Simulation summary

Calculations on the dissociation of adsorbed SiH2Cl into adsorbed SiHCl and H on the Co/Si-terminated CoSi(100) surface with harmonic transition-state theory on r2SCAN+rVV10//rev-vdW-DF2 (remark: the same calculation in rev-vdW-DF2 missed its lab check on barriers; the slab's lower magnetic state isn't used) yield a log10 of the rate constant of the forward reaction in s⁻¹ at 200 °C of 10.5, a log10 of the rate constant of the forward reaction in s⁻¹ at 300 °C of 11.1 and a log10 of the rate constant of the forward reaction in s⁻¹ at 400 °C of 11.5.
With HSE06 (relaxed in HSE06), we obtain for N on O's site in amorphous InGaZnO4 of low density (4.75 g/cm³) (at an O site originally bonded to Ga at 1.84 Å, Ga at 2.02 Å, In at 2.25 Å, Zn at 2.35 Å, Fermi level at the conduction band minimum, against ½N2 and ½O2) (remark: a learned potential made the glass; not checked against measurements, and a related check on crystals missed; one site in one model) an energy required to form the defect in charge state +1 of 5.57 eV, an energy required to form the defect in charge state 0 of 4.69 eV and an energy required to form the defect in charge state -1 of 3.68 eV.
Calculations on gaseous ZnCp2 (name: bis(cyclopentadienyl)zinc) with binary-encounter-Bethe (BEB) theory on Hartree-Fock orbitals with an ωB97M-V threshold (remark: not checked against measurements) yield an electron-impact total ionization cross section (TICS) at 8 eV of 0.0580 Å², an electron-impact total ionization cross section (TICS) at 10 eV of 1.18 Å², an electron-impact total ionization cross section (TICS) at 12 eV of 2.71 Å², an electron-impact total ionization cross section (TICS) at 15 eV of 4.96 Å², an electron-impact total ionization cross section (TICS) at 20 eV of 9.72 Å² and an electron-impact total ionization cross section (TICS) at 30 eV of 16.9 Å².
With ωB97M-V//ωB97X-D3(BJ), we obtain for the gas-phase dissociation PdF3⁺ → PdF2 + F⁺ (remark: not checked against measurements; a ground state's spin is unsure) a dissociation energy at 0 K of 6.64 eV.
With r2SCAN+rVV10, we obtain for a single Ru adatom on the Mo(110) surface alloy with 25 at.% Bi in the outermost layer (remark: the adatom is metastable, as it's lower once it enters or rearranges the surface; the adatom is partly embedded, or the surface buckles under it; the added element's arrangement is assumed) a d_min(adatom–Mo) at the lowest-energy adsorption site of 2.37 angstrom, a had at the global-minimum site (zero at the clean surface's outermost atom) of 0.65 angstrom, a net atomic charge from Bader analysis at the most stable site of -0.61 e and a Hirshfeld spin moment (absolute value) of the adsorbed atom at its global-minimum adsorption site of 0.00 Bohr magnetons.
With transition-state theory on rev-vdW-DF2//r2SCAN+rVV10, we obtain for the etch step (*Si)2(*SiF)SnF + HF(g) → (*Si)2SnF2 + *SiHF (HF breaking the Sn-Si dimer bond; Sn in place of the reacting Si atom) on Si(100)(2×1) with two F atoms per dimer (one on each Si) (1.18 nm² cell) (remark: r2SCAN+rVV10 missed its lab check on barriers) a log₁₀[r(1 Torr, 25 °C)/s⁻¹] for reaction from the gas phase (r per free site) of -9.3, a log₁₀[r(1 Torr, 250 °C)/s⁻¹] for reaction from the gas phase (r per free site) of -4.1, a log₁₀[r(1 Torr, 600 °C)/s⁻¹] for reaction from the gas phase (r per free site) of -1.3, a log₁₀ of the surface reaction rate constant k (s⁻¹) from the adsorbed state at 25 °C of -3.6 and a log₁₀ of the surface reaction rate constant k (s⁻¹) from the adsorbed state at 250 °C of 3.3.
Calculations on interfacial O in the Rh(111)/Ta-TaN(0001) coincidence interface (Ta-terminated TaN, WC structure type) (one solute atom per 1.00 nm², matched at 16:13 surface cells, rotated by 13.9°, TaN strained by 1.5% and 1.5%) with DFT (PBEsol) (remark: the same calculation in r2SCAN missed its lab check; an idealized interface, with no sites tried inside the TaN; the conductor would break within itself first) yield a change in ideal work of separation per segregant atom, Rice-Wang thermodynamic model, segregant on the TaN fracture surface (negative if embrittling) of -3.23 eV.
Calculations on polar orthorhombic (Pca21) ZrO2 with Ta on 3.12% of the cation sites and N on 1.56% of the anion sites (stress-free, one quasi-random Zr31TaO63N cell, single domain, axis 1 the long one and 3 along the polarization as counted from fluorite) with r2SCAN+rVV10 (remark: not checked against measurements) yield a piezoelectric coefficient d33 of -2.4 pm/V, a piezoelectric coefficient d31 of -2.9 pm/V, a piezoelectric coefficient d32 of -3.1 pm/V, a piezoelectric coefficient d15 of -3.2 pm/V, a piezoelectric coefficient d24 of 8.6 pm/V and a d33,f of a substrate-clamped film along the c axis of -4.27 pm/V.
With r2SCAN on r2SCAN+rVV10 geometries, we obtain for a C atom (bonded to H and 2 C) of intact adsorbed hexafluoroacetylacetone (enol) on monoclinic HfO2(-111) hydroxylated to 2.3 bridged and 2.3 terminal OH groups/nm² (coverage 0.76 per nm²) (remark: at best metastable, as a reacted form is lower; a bond of the surface opens) a Bader atomic charge q(C) in the electronic ground state of 0.06 e, a q_Bader(C) with the core hole (hole charge included) of -1.21 e and a gain in QTAIM electron population of the adsorbate due to the core hole (exaggerates the charge transfer) of 0.21.
Calculations on the reaction 3/2 TiSi2(s) + Si2Cl6(g) → 5 Si(s) + 3/2 TiCl4(g) with optB88-vdW//rev-vdW-DF2 (remark: this method missed its lab check, putting depositions too far uphill) yield an electronic contribution to the reaction energy of -1.12 eV, a thermodynamic driving force as ΔG of reaction at 200 °C, each gas at 1 bar of -1.50 eV, a thermodynamic driving force as ΔG of reaction at 300 °C, each gas at 1 bar of -1.57 eV and a thermodynamic driving force as ΔG of reaction at 400 °C, each gas at 1 bar of -1.64 eV.
With DD-PBE0 on HSE06 geometries, we obtain for a C dopant on an Al site paired with the Al vacancy in alpha-aluminum(III) oxide (R-3c) (charge +1, spin 3/2, about C1 symmetry, nucleus: O with 4 Al at 1.85 to 2.07 Å, 2.44 Å from the atom with the most spin) (remark: a state with opposed spins is lower; the ground state is unsure) a Fermi contact hyperfine coupling a_iso of ¹⁷O of -7.70 MHz, a uniaxial hyperfine constant b of the oxygen-17 nucleus (A∥ = a + 2b) of -6.99 MHz and a Voronoi spin population of the atom of 0.118 electrons.
With transition-state theory on PBE0-D3(BJ), we obtain for the gas-phase reaction Al(iPr)3 → AlH(iPr)2 + propene (remark: not checked against measurements; the saddle lies below the separated products) a log10[k∞(200 °C)/s⁻¹] of 0.0, a log10[k∞(300 °C)/s⁻¹] of 2.2 and a log10[k∞(400 °C)/s⁻¹] of 3.8.
With RPBE//r2SCAN+rVV10, we obtain for the ligand transfer F* + Hhfac → hfac* + HF, which hands hfac to a top Al atom (originally bonded to 5 F) on amorphous AlF3 (1.39 nm² cell) (remark: r2SCAN+rVV10 missed its lab check on barriers; a higher saddle may lie on the way; a lower path may exist; one site of one small amorphous model; the barrier may be largely the molecule's release from another site; the product has a lower form) an overall barrier including desorption (largest rise from any state to a later one) of 1.71 eV.
Calculations on dissociative electron attachment to gas-phase NiHCl yielding NiH⁻ + Cl with CCSD(T)//ωB97X-D3(BJ) (remark: not checked against measurements; a ground state's spin is unsure) yield a 0 K thermochemical threshold energy of 2.94 eV.
Calculations on 5-atom Ni nucleus on a Ru(0001) substrate (lowest form found, unreacted with the surface) with RPBE (remark: the same calculation in r2SCAN+rVV10 missed its lab check) yield a per-atom dissociation energy of the supported cluster into isolated adatoms of 0.28 eV, an adatom detachment energy (one atom, final state an isolated adatom) of 0.53 eV, an energy per atom relative to the bulk metal of 0.25 eV, a per-atom atomisation energy of the adsorbed cluster into gas-phase atoms, leaving the clean slab of 3.88 eV and an E_frag (3 + 2 atoms, fragments adsorbed) of 0.64 eV.
Calculations on the reaction [C5HF6O2]* + RuO4 → [C5HF6O2]O2RuO2* at a full inhibitor layer of hexafluoroacetylacetone (enol) (bound by Hhfac + NH2* → C5HO2F6* + NH3; 1.7 per nm²) on amorphous Si3N4 with 4.3 NH2 and 4.3 NH per nm² (1.16 nm² cell) with HSE06-D3(BJ)//r2SCAN+rVV10 (remark: not checked against measurements; its edge-sharing tetrahedra may be unusually reactive; one patch of a glass that a learned potential made; the slab has a lower form) yield a transition-state level, with the zero of energy at the separated reactants of 0.08 eV and an energy barrier with respect to the adsorbed state of 0.44 eV.
Calculations on an F atom (bonded to 3 Cu of the surface) of reacted FNO (split into F (on Cu) and NO (on Cu)) on bare Cu(111) surface (coverage 1.14 per nm²) with r2SCAN ΔSCF on r2SCAN+rVV10 geometries (remark: not checked against measurements; other products may be lower) yield a F 1s CLS vs. N-bonded F in gas-phase FNO (WF of the adsorbate-free surface added) of -3.90 eV, a F 1s XPS shift due to initial-state effects, relative to N-bound F in FNO vapor, after adding the work function of the surface without adsorbate of -0.68 eV and a final-state component ΔE_final of the F 1s shift from F bonded to N in FNO gas, after addition of the work function of the surface without adsorbate of -3.22 eV.
Calculations on the reaction AlCpI2* → AlI2* + (Cp)* on Al/Co-terminated CoAl(110) with harmonic transition-state theory on rev-vdW-DF2 (remark: this method missed its lab check on barriers; the barrier may be far too high, as the path may not begin at the reactant's lowest pose; only an estimate, as no saddle converged) yield a log10 of the reactive sticking coefficient at 300 °C of 0.0.
Calculations on the aqueous cleavage of the Si-N bond of Si(OSi(OH)3)(OH)2-NHSiH3 (a cluster model of nitride with silica on it) by water (helped by H3PO4) (3 further explicit waters, etchant at 1 mol/L, associative path) with ωB97M-V/C-PCM//B3LYP-D4 (remark: this method missed its lab check; ωB97M-V's Si-N barriers are far below those from measured etch rates) yield a ΔG‡(25 °C, largest rise from reactants or any earlier minimum) of 37.7 kJ/mol and a lg(k/s⁻¹) per bond from Eyring theory at 25 °C and c(etchant) = 1 mol/L of 6.2.
With PBE0-D3(BJ)/SMD//B3LYP-D4, we obtain for the aqueous cleavage of the Si-N bond of Si(NH2)3-N(SiH3)2 (a cluster model of silicon nitride) by water (helped by NH4⁺) (3 further explicit waters, etchant at 1 mol/L, associative path) (remark: this method missed its lab check; in ωB97M-V/SMD it lies below a neighboring minimum, so is no barrier from that side) a Gibbs free energy of TS5 (H transfer) relative to the separated reactants at 25 °C of 17.2 kJ/mol.
Calculations on gaseous CClI3⁻ (doublet, anion of: chlorotriiodomethane) with ωB97X-D3(BJ) yield a net atomic charge of carbon in the Hirshfeld scheme of -0.16 e, a net atomic charge of chlorine in the Hirshfeld scheme of -0.10 e, a least positive Hirshfeld charge at a single I center of -0.50 e, a highest Hirshfeld charge on any I atom of -0.12 e, an unpaired spin population on carbon from Hirshfeld analysis of 0.34 and an unpaired spin population on chlorine from Hirshfeld analysis of 0.06.
Calculations on MoOF4 + HCl → MoOClF3 + HF (gas-phase protonolysis) with ωB97X-D3(BJ) yield a Mo–F interatomic distance for the bond that reacts in the first reactant of 1.84 angstrom, a MBO of the reacting Mo–F bond in reactant 1 of 0.90, a q(Mo) (Hirshfeld, reactant 1) of 1.13 e, a second reactant's reacting H–Cl bond length of 1.28 angstrom and a Mayer bond order of the second reactant's reacting hydrogen–chlorine bond of 0.99.
Calculations on the wet-etch step in which HBr in water breaks the Ga-P bond of the GaP cluster model Ga(OH)2(H2O)-PH2 (3 further explicit waters, etchant at 1 mol/L, its parts already together, a path on which the metal first binds the new group) with DLPNO-CCSD(T)/CBS//B3LYP-D4 plus ωB97M-V/SMD solvation (remark: this method missed its lab check; in ωB97M-V/SMD it lies below a neighboring minimum, so is no barrier from that side; includes the metal's uptake of water; the metal may hold too few waters) yield a ΔG(separated reactants → Ga-P cleavage TS3) at 25 °C of -27.5 kJ/mol.
Calculations on the etch step (*O)3SiF + HCl(g) → (*O)2SiClF + *OH (HCl breaking the Si-O back bond) on amorphous SiO2 with 1.4 free OH per nm² (at the Si that starts bonded to F at 1.58, O at 1.63, O at 1.63 and O at 1.65 Å, whose 1.65 Å bond breaks, 1.45 nm² cell) with rev-vdW-DF2//r2SCAN+rVV10 (remark: not checked against measurements; one patch of a glass that a learned potential made; one site of one small amorphous model; other bonds change too; the surface is metastable, as it has a lower form) yield a ΔE (separated reactants → product) of -1.11 eV.